Relaxed structures from a DFT study of these cases:
- tetrakis(dimethylamido)hafnium adsorbed on a full inhibitor layer of bis(dimethylamino)dimethylsilane (bound by SiMe2(NMe2)2 + H* → SiC4H12N* + C2H7N; 2.0 per nm²) on amorphous MoO3 with 4.1 OH per nm² (a model of molybdenum's native oxide)
- the reaction O-H* + Hf(NMe2)4 → O-Hf(NMe2)3* + HNMe2 (Hf(NMe2)4 = tetrakis(dimethylamido)hafnium) at a full inhibitor layer of bis(dimethylamino)dimethylsilane (bound by SiMe2(NMe2)2 + H* → SiC4H12N* + C2H7N; 2.0 per nm²) on amorphous MoO3 with 4.1 OH per nm² (a model of molybdenum's native oxide)
- the reaction O-[C4H12NSi]* + Hf(NMe2)4 → O-Hf(NMe2)3* + [C4H12NSi]NMe2 (Hf(NMe2)4 = tetrakis(dimethylamido)hafnium) at a full inhibitor layer of bis(dimethylamino)dimethylsilane (bound by SiMe2(NMe2)2 + H* → SiC4H12N* + C2H7N; 2.0 per nm²) on amorphous MoO3 with 4.1 OH per nm² (a model of molybdenum's native oxide)
- tetrakis(dimethylamido)hafnium adsorbed on a full inhibitor layer of bis(dimethylamino)dimethylsilane (bound by SiMe2(NMe2)2 + H* → SiC4H12N* + C2H7N; 2.0 per nm²), less one molecule per cell, on amorphous MoO3 with 4.1 OH per nm² (a model of molybdenum's native oxide)
- the reaction O-H* + Hf(NMe2)4 → O-Hf(NMe2)3* + HNMe2 (Hf(NMe2)4 = tetrakis(dimethylamido)hafnium) at a full inhibitor layer of bis(dimethylamino)dimethylsilane (bound by SiMe2(NMe2)2 + H* → SiC4H12N* + C2H7N; 2.0 per nm²), less one molecule per cell, on amorphous MoO3 with 4.1 OH per nm² (a model of molybdenum's native oxide)
- the reaction O-[C4H12NSi]* + Hf(NMe2)4 → O-Hf(NMe2)3* + [C4H12NSi]NMe2 (Hf(NMe2)4 = tetrakis(dimethylamido)hafnium) at a full inhibitor layer of bis(dimethylamino)dimethylsilane (bound by SiMe2(NMe2)2 + H* → SiC4H12N* + C2H7N; 2.0 per nm²), less one molecule per cell, on amorphous MoO3 with 4.1 OH per nm² (a model of molybdenum's native oxide)
- the reaction Hf(NMe2)4 → Hf(NMe2)3* + NMe2* (Hf(NMe2)4 = tetrakis(dimethylamido)hafnium) at a full inhibitor layer of bis(dimethylamino)dimethylsilane (bound by SiMe2(NMe2)2 + H* → SiC4H12N* + C2H7N; 2.0 per nm²), less one molecule per cell, on amorphous MoO3 with 4.1 OH per nm² (a model of molybdenum's native oxide)

They can include metastable forms and reference structures, such as a clean host or a free molecule. Learned potentials proposed many of the starting structures, and made any amorphous part.

A slab (C16H52HfMo24N6O75Si2), relaxed in r2SCAN+rVV10 with the first 43 atoms held:
176
Lattice="13 0 0 -6.5 11.2583 0 0 0 30" pbc="T T F"
O -2.151 4.494 6
O -0.95 9.185 7.229
O 8.567 1.091 7.396
Mo -2.117 4.834 7.626
O -1.539 6.527 7.747
O 6.435 5.624 7.984
O 9.152 5.327 8.115
O -0.499 4.087 8.322
O 10.257 3.019 8.43
O 5.813 8.746 8.506
O 2.169 2.164 8.592
O 3.189 4.625 8.637
Mo -1.074 8.255 8.609
O 0.763 7.199 8.722
Mo 8.963 1.84 8.828
O 2.924 8.847 8.979
O 7.749 3.328 9.081
Mo 7.602 5.463 9.164
O -2.623 8.65 9.317
O 4.824 2.537 9.488
Mo 2.947 3.269 9.6
O 0.022 9.267 9.84
O 9.829 0.616 9.915
O -0.38 1.605 9.937
O 7.693 7.056 9.885
Mo 1.635 8.255 9.87
Mo -0.291 3.282 9.985
O -5.095 9.765 10.029
O 7.378 1.193 10.089
Mo 6.277 8.704 10.109
O -2.503 11.09 10.23
Mo 6.331 2.698 10.397
O 1.331 3.843 10.587
O 6.424 4.612 10.554
O -1.199 6.78 10.633
O 5.244 7.024 10.683
O 5.21 9.742 10.908
Mo -3.538 9.984 10.949
O 9.081 5.018 10.977
O -1.529 3.874 11.064
O 2.178 7.141 11.236
O 3.85 4.557 11.278
O 2.118 9.838 11.312
O 2.933 2.041 11.445
Mo 9.039 0.254 11.634
O 9.083 2.443 11.704
Mo 4.887 5.775 11.885
O -2.68 8.592 12.011
O 6.018 2.496 12.066
Mo 9.654 4.046 12.299
Mo -1.498 7.219 12.261
O 7.29 8.245 12.324
O -4.105 10.875 12.351
O 10.322 0.182 12.699
O 0.163 7.773 12.763
O 7.563 0.536 12.886
O -2.122 5.715 12.928
O 6.111 5.092 13.031
Mo 2.721 1.699 13.142
O 3.929 6.709 13.078
Mo 2.012 7.298 13.217
O 4.61 0.824 13.344
O 0.819 1.852 13.316
O 11.05 3.008 13.551
O 8.57 4.395 13.61
O 3.254 3.134 13.835
Mo 6.238 1.229 13.913
Mo 7.227 8.415 14.05
O 2.387 8.68 14.149
O 1.599 6.014 14.227
O 6.006 9.598 14.408
Mo -0.632 2.226 14.45
O -1.8 7.825 14.539
O 6.492 2.895 14.617
O 6.945 6.764 14.752
O -4.218 8.971 14.762
O 2.643 0.695 14.941
Mo 6.595 4.814 14.884
H 3.263 9.558 15.209
O 6.356 0.271 15.323
O 11.808 0.814 15.36
O -0.085 3.33 15.602
O 5.11 4.983 15.61
H -1.42 10.574 15.736
Mo -2.711 8.087 15.974
H 0.683 8.685 15.992
O 3.706 9.994 15.98
O -2.195 10.114 16.139
O -3.689 6.687 16.227
O 7.729 4.678 16.322
Mo 5.434 10.24 16.55
Mo -3.945 11.09 16.488
O -5.734 11.015 16.627
O 6.03 8.68 16.823
H 1.642 6.419 16.964
C 0.894 9.027 17.007
H 0.711 10.101 17.024
H 1.956 8.868 17.185
H 10.333 1.575 17.309
H 0.634 5.052 17.431
O -1.547 7.704 17.371
O -3.961 9.205 17.353
H -4.832 8.815 17.553
O 3.042 0.937 17.657
H 10.485 3.283 17.724
C 1.284 5.845 17.82
H -0.366 1.743 17.91
H 8.934 2.454 17.934
C 10.018 2.339 18.017
Mo 8.299 5.512 17.966
H -2.372 6.362 18.193
Si -0.155 8.138 18.232
O 5.093 10.803 18.187
H 2.154 5.375 18.294
O 7.439 6.929 18.297
H 3.682 8.744 18.301
H 2.783 10.994 18.3
H 4.492 7.193 18.519
O -2.922 5.642 18.573
C -0.017 2.187 18.837
H -0.112 3.275 18.757
N 0.601 6.71 18.775
H 1.04 1.951 18.946
C 3.941 7.99 19.038
O 7.689 4.363 19.052
H 7.891 0.307 19.242
H -1.173 10.097 19.277
C 2.342 11.02 19.292
H 3.002 7.557 19.416
H 2.135 9.994 19.602
C -0.798 9.142 19.656
Si 10.444 1.957 19.778
H -0.529 5.238 19.807
H -3.508 10.786 19.767
N -0.796 1.67 19.992
C 0.217 6.024 19.99
H -4.102 8.598 19.97
H 1.906 0.853 20.141
N 4.728 8.553 20.12
H -1.633 8.642 20.152
N 9.759 0.382 20.273
N -5.447 10.185 20.317
Hf 5.501 10.44 20.331
H 1.096 5.552 20.447
H -0.031 9.351 20.404
C -4.331 11.097 20.422
H 7.296 8.089 20.48
H 10.304 4.252 20.607
H 5.567 6.67 20.579
C -4.946 8.852 20.627
H -0.207 6.722 20.714
C 9.886 3.297 20.935
H 8.801 3.399 20.884
C 5.011 7.484 21.067
C -0.263 2.275 21.234
H -0.33 3.368 21.209
H 0.786 2.005 21.357
H -3.924 11.118 21.448
H 8.163 1.076 21.506
H 4.078 7.048 21.458
C 9.048 0.432 21.566
H -4.582 8.799 21.666
H 2.219 10.687 21.834
H 5.599 7.841 21.912
H 10.171 3.132 21.974
H -0.81 1.906 22.101
H 9.705 0.796 22.353
N 5.411 10.404 22.419
H 3.627 9.307 22.607
H 0.804 0.022 22.709
C 4.391 9.773 23.229
C 6.49 10.84 23.282
H 4.828 8.984 23.86
H 6.904 9.998 23.859
H 3.896 10.48 23.914
H 12.652 0.328 24.019
